Q: What does r²SCAN give for Na3LiB2F10 [C2/m] (remark: doubtful: two programs disagree under PBEsol)?
A: The average distance from Li to its 6 nearest neighbors is 2.166 Å.

Task: estimate the r²SCAN result for LiK2CsCl4 [#65].
Answer: average distance from Li to its 6 nearest neighbors 2.794 Å

Task: estimate the r²SCAN result for MnScLi2Se4 [#10].
Answer: average distance from Li to its 6 nearest neighbors 2.755 Å

Task: estimate the r²SCAN result for MnScLiNaSe4 [#10].
Answer: average distance from Li to its 6 nearest neighbors 2.892 Å and average distance from Na to its 6 nearest neighbors 2.873 Å

Task: estimate the r²SCAN result for YLaLiNaTe4 [#10].
Answer: average distance from Li to its 6 nearest neighbors 3.117 Å and average distance from Na to its 6 nearest neighbors 3.242 Å

Q: What does r²SCAN give for ZrLi2Se3 [#12]?
A: The average distance from Li to its 6 nearest neighbors is 2.775 Å.

Task: estimate the r²SCAN result for Li2KCsCl4 [#65].
Answer: average distance from Li to its 6 nearest neighbors 3.104 Å

Q: What does r²SCAN give for LiNa2N9 [#12]?
A: The average distance from Li to its 6 nearest neighbors is 2.296 Å and the average distance from Na to its 6 nearest neighbors is 2.468 Å.